Fe4Ir (I4/m), (110) surface, 4.6 Å film; DFT (PBEsol); electronic DOS in a window of about ±0.2 eV centered on the Fermi energy 1.082 states/eV per atom; spin polarization near the Fermi level -35.44 %; maximum local spin moment 2.909 Bohr magnetons
PtGaSi (P4/nmm), (101) surface, 10.1 Å film; r2SCAN+rVV10 (remark: doubtful); electronic DOS in a window of about ±0.2 eV centered on the Fermi energy 0.452 states/eV per atom
PtPd2Al(101) surface (I4/mcm), 4.4 Å thick; mBEEF; electronic DOS in a window of about ±0.2 eV centered on the Fermi energy 0.821 states/eV per atom
TaVGe (P4/nmm), (100) surface, 8.9 Å film; DFT (r2SCAN); electronic DOS in a window of about ±0.2 eV centered on the Fermi energy 0.689 states/eV per atom
Ca2Pd2Au3 (C2/m); DFT (r2SCAN); electronic DOS in a window of about ±0.2 eV centered on the Fermi energy 0.319 states/eV per atom
SrMg2Au4Al(10-10) surface (R-3m), 3.9 Å thick; hybrid DFT (HSE06); electronic DOS in a window of about ±0.2 eV centered on the Fermi energy 0.499 states/eV per atom
Ti8Si (I4/mmm); WC; electronic DOS in a window of about ±0.2 eV centered on the Fermi energy 1.239 states/eV per atom
ZrCoGa (P-62m); optPBE-vdW; electronic DOS in a window of about ±0.2 eV centered on the Fermi energy 0.698 states/eV per atom
SrZn2Al5(100) surface (Immm), 10.4 Å thick; vdW-DF; electronic DOS in a window of about ±0.2 eV centered on the Fermi energy 0.332 states/eV per atom
ZrCoGe (P4/nmm), (001) surface, 19.2 Å film; TM; electronic DOS in a window of about ±0.2 eV centered on the Fermi energy 0.776 states/eV per atom
NbMnIrAl (F-43m), (110) surface, 4.3 Å film; PBEsol+SOC; electronic DOS in a window of about ±0.2 eV centered on the Fermi energy 1.037 states/eV per atom; maximum local spin moment 2.445 Bohr magnetons; maximum absolute site-resolved orbital moment m_orb 0.028 Bohr magnetons
RbCuFCl2 (I4/mcm), (100) surface, 3.6 Å film; DFT (PBEsol) (remark: doubtful: the k-mesh, or the interpolation on it, may be too coarse); electronic DOS in a window of about ±0.2 eV centered on the Fermi energy 0.251 states/eV per atom
Hf3BSe3(010) surface (P21/m), 3.6 Å thick; DFT (PBEsol); electronic DOS in a window of about ±0.2 eV centered on the Fermi energy 0.373 states/eV per atom
MnCuGa(11-20) surface (P-6m2), 6.1 Å thick; AM05; electronic DOS in a window of about ±0.2 eV centered on the Fermi energy 0.662 states/eV per atom; spin polarization near the Fermi level -39.06 %; maximum local spin moment 3.363 Bohr magnetons
HfRuGa (P-62m); AM05; electronic DOS in a window of about ±0.2 eV centered on the Fermi energy 0.303 states/eV per atom
Zr2NbPd(110) surface (P4/mmm), 4.7 Å thick; HISS (remark: doubtful); electronic DOS in a window of about ±0.2 eV centered on the Fermi energy 0.864 states/eV per atom